Computed values

Zr3TeS5, sheet | SevenNet-l3i5 (machine-learned potential) (remark: doubtful: the cell and its end members may not have kept one structure) | E_mix (reference: ZrTe2 and ZrS2 sheets of the same type) -11.20 meV/atom
ordered GaTe0.25Se0.125S0.625 (space group P3m1) | PET-OMat-S+D3(BJ) (machine-learned potential) | bulk modulus B 31 GPa
AlGa2N3 (space group Cmc21), oxygen substitutional on nitrogen (O_N) (next to 2 Al and 2 Ga), 16.7% O | r²SCAN (remark: doubtful: the moment doesn't fit the electron count, so bands are partly filled on this k-mesh) | net μ_spin per cell 0.856 μB | maximum spin magnetic moment on a single atom 0.117 μB
black arsenic, sheet, 4 layers | PBE+D3(BJ) | average nearest-neighbour interatomic distance 2.487 Å | out-of-plane distance between the outermost atoms 18.69 Å | mean interlayer d-spacing 5.418 Å
Ba2ZrSnO6 (space group P4/mmm), lanthanum substitutional on zirconium (La_Zr), 1 in 4 | r²SCAN | lattice parameter a 5.958 Å | lattice parameter c 4.240 Å | ⟨d⟩ from the doped site to its 6 NNs 2.272 Å | change in average atomic volume 3.809 %
ordered AlP0.5As0.5 (space group R3m), neutral phosphorus vacancy (V_P), 52-atom cell | PBEsol | net μ_spin per cell 0.998 μB | maximum spin magnetic moment on a single atom 0.046 μB
CdZn5O6 (space group P3m1), sulfur substitutional on oxygen (S_O) (site 4 of 6), 1 in 24 | LDA (remark: doubtful: it includes the strain energy of another functional's geometry) | energy of substitution 2.1 eV
zirconia, (100) film, about 8 Å thick, with S for the outermost O | HSE06@PBE | EA 4.6 eV
Mn3Sn (space group P63/mmc) | PBE (remark: doubtful) | electronic DOS in a window of about ±0.2 eV centered on the Fermi energy 0.865 states/eV per atom | spin polarization around the Fermi energy 8.22 %
WNbO4 (space group Cmmm), (010) surface, 7.0 Å film | PBEsol | average nearest-neighbour interatomic distance 1.942 Å | film thickness (nucleus to nucleus) 6.867 Å | shortest interatomic distance 1.871 Å
RbTlO (space group P4/nmm), nitrogen substitutional on oxygen (N_O), 1 in 8 | PBE+D4 (remark: doubtful) | net μ_spin per cell 1 μB
Sn2PbSi3Ge6 (space group Cm) | PBEsol | atomic volume 25 Å³/atom
HfOs2 (space group P63/mmc), (10-10) facet, 13.5 Å film | PET-OMat-S (machine-learned potential) | specific surface energy 2.6 J/m2
scandium aluminate (space group R3c) | PBE | m_h* (harmonic average over directions) 1.114 m₀ | arithmetic mean of the Voigt and Reuss shear moduli 98.06 GPa | aggregate Young's modulus Y (VRH) 248.9 GPa | elastic modulus C11 363.6 GPa | elastic modulus C12 165.0 GPa [measured: ScAlO3 (perovskite, Pnma): shear modulus 140 GPa (isotropic aggregate)]
zinc-blende BeSe (space group F-43m), neutral Se interstitial, 54-atom cell | HSEsol | calculated largest energy gap near the Fermi level 2.585 eV | calculated gap between the highest occupied and lowest unoccupied levels 2.585 eV [measured: undoped BeSe (F-43m): band gap 4.2 eV]
ordered W0.5Mo0.5O3 (space group Amm2), sheet, 2 layers | LAK (remark: doubtful) | IP 9.0 eV
GeSiO4 (space group Pmn21), (010) surface, 17.3 Å film | rigid-ion Morse (force field) | specific surface energy 2.1 J/m2
ordered InSe0.5S0.5 (space group R3m), sheet, 1 layer | PBE+D3(BJ) (remark: doubtful) | IP 6.3 eV
NiCuAl (space group Cm), (010) surface, 5.5 Å film | PBE | electronic DOS in a window of about ±0.2 eV centered on the Fermi energy 0.533 states/eV per atom
ordered In0.5Ga0.25Al0.25As (space group Cm), (010) facet, 6.3 Å film | MS2 | IP 5.2 eV
BaAsBr (space group Cc), (010) facet, 9.8 Å film | LDA (remark: doubtful: it includes the strain energy of another functional's geometry) | specific surface energy -0.1 J/m2
Sn9Si3O16 (space group C222), neutral H interstitial, 28-atom cell | r2SCAN+rVV10 (remark: doubtful) | net μ_spin per cell 0.500 μB | maximum spin magnetic moment on a single atom 0.131 μB
magnesium acetylide (space group I4/mmm), (001) facet, 16.9 Å film | SCAN (remark: doubtful: it includes the strain energy of another functional's geometry) | specific surface energy 1.1 J/m2
Ni3Ga (space group Pm-3m), (111) surface, 4.1 Å film | PBEsol | net magnetic moment μ 0.3 μB per atom